Within SevenNet-l3i5 (machine-learned potential), tungstenite (WS₂) [P6₃/mmc, No. 194] (remark: doubtful: it includes the strain energy of another functional's geometry) is found to have a ΔHf of -0.83 eV per atom. Experiment gives it a formation enthalpy of -259.41 kJ/mol, or -0.89619 eV/atom (298 K). Within DFT (PBE), a (112̄0)-oriented Y₂OTe₂ surface [P6̄m2, No. 187] (8.0-Å-thick slab) is found to have a surface energy γ of 0.22 J/m^2.